Simulation summary

compound	symmetry	system	theory	number of surviving Al vacancies	number of surviving Sb vacancies	number of displaced atoms remaining (interstitial, off-site or antisite)	number of atoms that replaced another atom of the same element	distance between the initial and final positions of the primary knock-on atom (PKA) [angstrom]
AlSb	F-43m	Al PKA, E_PKA = 18.8 eV, one run, T = 0 K, 144 atoms, CN = 4 (Sb), initial velocity along [-1 -0.72 0.65], 11° off the PKA→bonded neighbor vector, impact parameter b = 0.5 Å to Sb 2.6 Å ahead	r2SCAN molecular dynamics	1	0.00	1	0.00	4.9